## K₃SbSe₃ [#198]
HSE06 hybrid DFT results
calculated smallest direct gap: 3.14 eV

## Pd₃Ta₂S₈ [#55]
HSE06 hybrid DFT results
calculated smallest direct gap: 1.55 eV
calculated SOC-corrected band gap: 1.45 eV

## AuMgF₅ [#2]
HSE06 hybrid DFT results
calculated smallest direct gap: 4.52 eV

## antiperovskite Ca₃SbN
HSE06 hybrid DFT results
calculated smallest direct gap: 1.10 eV
calculated SOC-corrected band gap: 0.97 eV
density ρ: 3.73 g cm⁻³
formation energy ΔE_cp relative to the most competing phases: -144 meV/atom

## C₂F₆ [#12]
r²SCAN+rVV10 results
calculated smallest direct gap: 10.44 eV

## RbHCl₂ [#140]
HSE06 hybrid DFT results
calculated smallest direct gap: 6.88 eV
calculated SOC-corrected band gap: 6.83 eV

## PrScO3 [Pnma]
HSE06 hybrid DFT results
remark: 4f levels left out
calculated smallest direct gap: 6.09 eV
measured: band gap = 4.74 eV

## RuSn₃Zn₄P₁₆O₄₈ [#1]
HSE06 hybrid DFT results
calculated smallest direct gap: 3.96 eV